DFT results

| crystal | space group | system | functional | remark | result |
|---|---|---|---|---|---|
| ZrMo2O8 | C2/m | -1.6% uniaxial strain along [001] | HSE06+BSE | - | E_b (lowest direct exciton) 0.881 eV; lowest bright exciton energy 3.656 eV; refractive index n at 589 nm with electron-hole interaction 2.267 |
| C₇H₃F₂As | P2₁/m, No. 11 | at 2 GPa | HSE06+BSE | - | E_b (lowest direct exciton) 1.274 eV; lowest bright exciton energy 2.242 eV |
| F₃NS | Pnma, No. 62 | at 4 GPa | HSE06+BSE | - | E_b (lowest direct exciton) 2.659 eV; lowest bright exciton energy 3.764 eV; refractive index n at 589 nm with electron-hole interaction 1.648 |
| AuLu₂O₆Sc | P-1, No. 2 | - | HSE06+BSE | doubtful | E_b (lowest direct exciton) 1.401 eV |
| O₁₂Sc₆Te | R-3, No. 148 | at 4 GPa | G0W0+BSE | - | E_b (lowest direct exciton) 0.716 eV; optical reflectance for 589 nm light 12.74 %; real part of the complex refractive index at 589 nm 2.110 |
| Sn2HfCl8 | C2/m | - | HSE06+BSE | - | E_b (lowest direct exciton) 0.699 eV; lowest bright exciton energy 3.220 eV; refractive index n at 589 nm with electron-hole interaction 2.341 |
| BrIO₈Rb₂ | I-4m2, No. 119 | at 10 GPa | HSE06+BSE | - | E_b (lowest direct exciton) 2.311 eV; lowest bright exciton energy 3.589 eV |
| KCO₂H | Cmcm, No. 63 | - | HSE06+BSE | - | E_b (lowest direct exciton) 3.718 eV; lowest bright exciton energy 5.241 eV |
| strontium metatantalate | P-31m, No. 162 | -1.2% biaxial strain in the (10-10) plane | HSE06+BSE | - | E_b (lowest direct exciton) 1.103 eV; lowest bright exciton energy 4.964 eV; refractive index n at 589 nm with electron-hole interaction 2.100 |
| C₁₄H₁₄N₄O₆ | P-1, No. 2 | - | HSE06+BSE | - | E_b (lowest direct exciton) 1.470 eV |
| AlF₅Sn | Immm, No. 71 | - | HSE06+BSE | - | E_b (lowest direct exciton) 1.847 eV; lowest bright exciton energy 3.593 eV; absorption edge at α = 10 μm⁻¹ 3.411 eV; optical reflectance for 589 nm light 7.471 %; real part of the complex refractive index at 589 nm 1.752 |
| C₄H₅N₃O₅ | P-1, No. 2 | - | HSE06+BSE | - | E_b (lowest direct exciton) 2.909 eV; lowest bright exciton energy 2.553 eV |
| F₆GaInPb | P312, No. 149 | on the lattice of InCdGaF6 | HSE06+BSE | - | E_b (lowest direct exciton) 1.001 eV; lowest bright exciton energy 3.126 eV; absorption edge at α = 10 μm⁻¹ 2.974 eV; optical reflectance for 589 nm light 11.88 %; real part of the complex refractive index at 589 nm 2.052 |
| C₃H₇NO₂ | P-1, No. 2 | at 2 GPa | HSE06+BSE | - | E_b (lowest direct exciton) 3.283 eV; lowest bright exciton energy 5.931 eV; refractive index n at 589 nm with electron-hole interaction 1.657 |
| B₃N₄Sc | P-43m, No. 215 | - | HSE06+BSE | - | E_b (lowest direct exciton) 0.326 eV; refractive index n at 589 nm with electron-hole interaction 2.493 |
| Ba₃NbO₉SrTa | P3m1, No. 156 | +3% biaxial strain in the (0001) plane, other dimensions held | G0W0+BSE | - | E_b (lowest direct exciton) 0.799 eV; lowest bright exciton energy 4.638 eV; refractive index n at 589 nm with electron-hole interaction 2.074 |